Calculated properties

compound & space group & functional & result \\
\hline
Sc2ZnO4 & R3m & DFT-PBE & mean electron effective mass 0.83 m_e \\
Lu2GaAlO6 & Cm & WC & volume 11.7 Å³/atom \\